Simulation summary

| Compound | Symmetry | Case | Theory | Result | lab value |
|---|---|---|---|---|---|
| Gd4BiO4Br | Cmmm | - | r2SCAN+rVV10 | D$_{calc}$ 8.35 g/cm3; signed distance to the hull of all other phases (positive above) -33 meV atom⁻¹; cohesive energy per atom 6.37 eV/atom | - |
| RhAsS | Pca2$_1$, orthorhombic | start: HSE06 | GW (G₀W₀@HSE06) | calculated energy band gap 2.12 eV | RhAsS (phase not stated): band gap = 1.2 eV |